Formula  Space group  Case  Theory  Result
NiAl3  C2/m  (010) facet, 6.9 Å film  DFT-LDA  density of electronic states g(E) within roughly 0.2 eV on either side of the Fermi level 0.464 states/eV per atom
Ga3AsBi2  Imm2  (010) facet, 13.0 Å film  GGA-PBEsol  density of electronic states g(E) within roughly 0.2 eV on either side of the Fermi level 0.042 states/eV per atom
FeSi-type PdAl  -  (001) facet, 9.8 Å film  GGA-PBE  density of electronic states g(E) within roughly 0.2 eV on either side of the Fermi level 0.326 states/eV per atom
Ga3NPAs  P3m1  -  GGA-PBE  density of electronic states g(E) within roughly 0.2 eV on either side of the Fermi level 0.088 states/eV per atom; GH 42.31 GPa; Young's modulus (Voigt–Reuss–Hill average) 108.2 GPa; elastic stiffness coefficient c11 132.9 GPa; elastic stiffness coefficient c12 58.13 GPa; elastic stiffness coefficient c13 43.87 GPa